DFT results

ordered W0.5Mo0.5S1.75Te0.25 (space group P3m1), As incorporated on the S sublattice (As_S) (site 5 of 7), 1 in 21 | r2SCAN+D3(BJ) | substitution energy: 2.1 eV
Mo3TlSe3 (space group P6_3/m), Ag incorporated on the Tl sublattice (Ag_Tl), 1 in 4 | PET-OMAD-S (machine-learned potential) | substitution energy: 1.3 eV
ordered Ba0.5Sr0.5 (space group Pm-3m), Na incorporated on the Ba sublattice (Na_Ba), 1 in 16 | DFT-r2SCAN (remark: doubtful: it includes the strain energy of another functional's geometry) | substitution energy: 0.2 eV
hexagonal WC, N incorporated on the C sublattice (N_C), 1 in 18 | DFT-PBEsol | substitution energy: -1.3 eV
SnGe2Te3 (space group Cm), Sb substituting for Sn, 1 in 4 | vdW-DF2 (remark: doubtful: it includes the strain energy of another functional's geometry) | substitution energy: 1.5 eV
ordered InAs0.25P0.75 (space group P-43m), Si incorporated on the P sublattice (Si_P), 1 in 12 | vdW-DF-cx (remark: doubtful: it includes the strain energy of another functional's geometry) | substitution energy: 1.5 eV
willemite-II Si3N4 (space group I-43d), Se substituting for N, 1 in 16 | rSCAN (remark: doubtful: it includes the strain energy of another functional's geometry) | substitution energy: 7.4 eV
Cd3Hg3STe5 (space group Cm), Bi incorporated on the Hg sublattice (Bi_Hg) (site 1 of 3), 1 in 9 | DFT-PBEsol (remark: doubtful) | substitution energy: 0.7 eV